First-principles data

DD-RSH-CAM predicts that vanadium (V, which isn't a vacancy) on C's site in 4H-SiC (space group P63mc) (on the 2a site with 4 Si neighbours at a mean 1.89 Å) (remark: less sure for a partly filled d or f shell; this method missed its lab check) has a transition level above valence band (+3/+2) of 0.68 eV, a transition level below conduction band (+3/+2) of 2.66 eV, a transition level above valence band (+2/+1) of 1.38 eV, a transition level below conduction band (+2/+1) of 1.96 eV, a transition level above valence band (+1/0) of 1.97 eV and a transition level below conduction band (+1/0) of 1.36 eV.
rev-vdW-DF2 predicts that Al–ligand bond scission in adsorbed Al(CH₃CH(CH₂)CH₃)3F yielding surface-bound Al(CH₃CH(CH₂)CH₃)2F and CH₃CH(CH₂)CH₃ fragments on Al/Ru-terminated RuAl(110) (remark: this method missed its lab check) has an activation barrier from the adsorbed reactant of 0.30 eV.
PBEsol on HSE06 geometries gives interstitial W in α-Al2O3 (space group R-3c) (charge +2, spin 1, about S6 symmetry, nucleus: O with 4 Al at 1.86 to 1.97 Å, 4.26 Å from the atom with the most spin, mean of 6 alike) an isotropic ¹⁷O hyperfine coupling a of -0.73 MHz, an axial ¹⁷O hyperfine coupling b (A∥ = a + 2b) of -0.27 MHz, a quadrupole coupling eQVzz/h of ¹⁷O of 2.08 MHz and a net spin on the atom (in its Voronoi cell) of 0.002 electrons.
HSE06 gives O vacancy with added Cl near the amorphous HfO₂/amorphous SiO₂ interface (5.5 Å into the amorphous HfO2 from interface 1) (remark: one site in one model) a net spin moment (charge state +3) of 0.00 μB, a length of the Cl atom's shortest bond, to O (charge state +3) of 1.658 Å and an intrinsic atomic orbital (IAO) charge of the Cl atom (charge state +3) of 0.41 e.